With r2SCAN, we obtain for V_Si^{0} (next to 2 Ir, 5 Ni and 6 Si) in rhombohedral IrNi3Si4 (R3, No. 146) (vs. pure elements, 32 atoms/cell) an E_f of -0.42 eV. With HISS, we obtain for the (010) surface of NbW2Mo (Immm) (4.5 Å film) (remark: doubtful: it includes the strain energy of another functional's geometry) a surface energy per unit area of 3.52 J m⁻². With r2SCAN, we obtain for monoclinic Cu4STe5Zr2 (Cm, No. 8) an atomic volume of 24.5 Å^3/atom. Calculations on a (11-20)-oriented rhombohedral Co5NiRh2 surface (R3m, No. 160) (film thickness 3.8 Å) with PBEsol yield a calculated VBM–CBM gap of 0.00 eV.